Simulation summary

amorphous Zn2SiO4, reaction Zn-O + HF → Zn-F + H-O of one molecule with one Zn-O bond, at one 2.01 Å bond picked for a low transition state, with the attacked Zn bonded to 4 O, and the leaving O to 1 Si and 3 Zn at angles of 106°, 112° and 113° to the bond, in the product | r2SCAN+rVV10 (remark: a learned potential made the glass; other bonds change too; the molecule falls apart with no barrier) | interatomic distance from the attacked Zn center to the leaving-group O 3.74 Å | distance from the molecule-derived F to the attacked Zn site 1.85 Å | r(F_mol···H_transferred) 1.32 Å | d(O_leaving–H_transferred) 1.04 Å